{"formula": "rhombohedral CsSbSTe", "sg": "R3m", "xc": "GAM", "lowest optical phonon at the zone centre (negative if imaginary) [cm⁻¹]": -60.15, "mean electronic relative permittivity": 9.966, "long-wavelength refractive index (mean over directions)": 3.157}
{"formula": "A15 Mo3Sn", "sg": "Pm-3n", "case": "+1.6% biaxial strain in (110), no Poisson relaxation", "xc": "PET-MAD-S 1.6 (machine-learned potential)", "lowest optical phonon at the zone centre (negative if imaginary) [cm⁻¹]": 96.31}
{"formula": "tetragonal Ni2CuIn intermetallic", "sg": "P4/mmm", "xc": "HSE12s", "elastic constant C33 [GPa]": 176.8, "elastic constant C44 [GPa]": 95.97, "Poisson's ratio (Hill average)": 0.319, "longitudinal speed of sound in a polycrystal [km/s]": 4.817, "transverse speed of sound in a polycrystal [km/s]": 2.482, "elastic Debye temperature [K]": 351.5}
{"formula": "tetragonal Nb4Cr intermetallic", "sg": "I4/m", "xc": "OFR2", "density of states within about 0.2 eV of the Fermi level [states/eV per atom]": 1.251}
{"formula": "Sr2SiGeO6", "sg": "Fm-3m", "xc": "DFT (r2SCAN)", "lattice constant a [Å]": 7.457, "density [g/cm³]": 5.958, "mean distance to the nearest neighbour [Å]": 1.991}
{"formula": "tetragonal calcium yttrium ruthenium silicide CaYRu2Si2", "sg": "P4mm", "xc": "BEEF-vdW", "density of states within about 0.2 eV of the Fermi level [states/eV per atom]": 0.593}
{"formula": "trigonal TiMoSi2C4", "sg": "P3m1", "case": "at p = 12 GPa", "xc": "DFT (PBEsol)", "lowest optical phonon at the zone centre (negative if imaginary) [cm⁻¹]": 69.42}
{"formula": "tetragonal TiAu2 intermetallic", "sg": "I4/mmm", "case": "+2.4% biaxial strain in (100), no Poisson relaxation", "xc": "hybrid DFT (HSE06)", "density of states within about 0.2 eV of the Fermi level [states/eV per atom]": 0.329, "spin polarisation near the Fermi level [%]": 24.26, "largest spin moment on one atom [μB]": 0.886, "energy relative to the unstrained cell [meV/atom]": 15.50, "mean in-plane stress, positive in tension [GPa]": 5.683}
{"formula": "MgYSn2", "sg": "P4/mmm", "xc": "DFT (r2SCAN)", "volume [Å³/atom]": 24.7}
{"formula": "trigonal titanium hafnium oxide TiHf2O6", "sg": "P-31m", "xc": "DFT (PBEsol)", "elastic constant C13 [GPa]": 145.0, "elastic constant C33 [GPa]": 269.5, "elastic constant C44 [GPa]": 138.7, "Poisson's ratio (Hill average)": 0.277, "longitudinal speed of sound in a polycrystal [km/s]": 6.746, "transverse speed of sound in a polycrystal [km/s]": 3.746}
{"formula": "trigonal Pt7Ni2 intermetallic", "sg": "P-31m", "case": "at p = 5 GPa", "xc": "DFT (r2SCAN)", "lowest optical phonon at the zone centre (negative if imaginary) [cm⁻¹]": 65.85}
{"formula": "Ag3Co", "sg": "I4/mmm", "xc": "r²SCAN+rVV10", "remark": "not the ground state", "density of states within about 0.2 eV of the Fermi level [states/eV per atom]": 0.317, "mean Fermi velocity [10⁵ m/s]": 9.788, "spin polarisation near the Fermi level [%]": -15.53, "largest spin moment on one atom [μB]": 2.032}
{"formula": "CsKLi4AsP", "sg": "Pmm2", "xc": "PBEsol+D3(BJ)", "elastic Debye temperature [K]": 267.1}
{"formula": "hexagonal scandium rhodium boride ScRh3B2", "sg": "P6/mmm", "xc": "hybrid DFT (HSE06)", "density of states within about 0.2 eV of the Fermi level [states/eV per atom]": 0.282, "shear modulus (Hill average) [GPa]": 118.8, "Young's modulus (Hill average) [GPa]": 306.4, "elastic constant C11 [GPa]": 398.2, "elastic constant C12 [GPa]": 144.8, "elastic constant C13 [GPa]": 181.9}
{"formula": "tetragonal Hf8Al3Pb intermetallic", "sg": "P422", "xc": "DFT-LDA", "remark": "doubtful: it includes the strain energy of another functional's geometry", "energy of mixing from Hf2Pb and Hf2Al in the I4/mcm structure [meV/atom]": -23.48}
{"formula": "monoclinic magnesium cadmium mercury telluride MgCdHg2Te4", "sg": "Cm", "xc": "DFT (r2SCAN)", "lattice constant a [Å]": 15.30, "lattice constant b [Å]": 4.638, "lattice constant c [Å]": 8.016, "density [g/cm³]": 6.218, "mean distance to the nearest neighbour [Å]": 2.821, "β of the conventional cell [°]": 100.1}
{"formula": "trigonal MgYAu2Hg2 intermetallic", "sg": "P-3m1", "case": "lattice parameters set to MgYAu2Zn2 values", "xc": "WC", "density of states within about 0.2 eV of the Fermi level [states/eV per atom]": 0.416}
{"formula": "cubic MgAuGa intermetallic", "sg": "F-43m", "xc": "SevenNet-l3i5 (machine-learned potential)", "remark": "without LO-TO splitting", "top optical phonon [cm-1]": 195}
{"formula": "CrS2", "sg": "Pa-3", "xc": "TM", "net moment [μB/atom]": 0.69}
{"formula": "tetragonal CaAl2Cu4 intermetallic", "sg": "I4/mmm", "case": "lattice parameters set to CaMg2Cu4 values", "xc": "DFT (PBEsol)", "resistivity from phonons at 300 K (in the basal plane) [μΩ cm]": 14.23, "resistivity from phonons at 300 K (along c) [μΩ cm]": 22.25, "electron-phonon coupling constant λ": 0.415, "electrons' mean free path at 300 K [nm]": 8.722}
{"formula": "orthorhombic calcium cobalt gold germanide CaCoAuGe2", "sg": "F222", "xc": "optB86b-vdW", "density of states within about 0.4 eV of the Fermi level [states/eV per atom]": 0.589, "spin polarisation near the Fermi level [%]": -18.91, "largest spin moment on one atom [μB]": 1.131}
{"formula": "trigonal cesium tantalum bismuth oxide Cs3Ta2BiO9", "sg": "P-3m1", "xc": "hybrid DFT (HSE06)", "computed smallest direct gap [eV]": 1.992}
{"formula": "tetragonal LaCr2SiGeC", "sg": "P4mm", "xc": "DFT-LDA", "computed band gap [eV]": 0.00}
{"formula": "L-antimony(III) oxide fluoride", "sg": "Pnma", "xc": "DFT (PBEsol)", "computed band gap [eV]": 3.07}